First-principles data

1. CuYP₂S₆ monolayer isostructural with monolayer CuInP₂S₆, antipolar phase with polarization reversed in every other row of cells, on the polar lattice: r2SCAN+rVV10 (remark: not checked against measurements) relative energy with respect to the polar structure -62.4 meV per 10-atom cell
2. a CuInP2S6-type monolayer of CuSbP2S6, in a form that is antipolar, with alternate rows of cells reversed, on the polar form's lattice: r2SCAN+rVV10 (remark: not checked against measurements) relative energy with respect to the polar structure -3.3 meV per 10-atom cell
3. CuInP₂Se₆ monolayer isostructural with monolayer CuInP₂S₆, at +2% biaxial strain, in a form with the mobile ion in the middle plane, moved towards the other metal, on the polar form's lattice: r2SCAN (remark: not checked against measurements) relative energy with respect to the polar structure 144.09 meV per 10-atom cell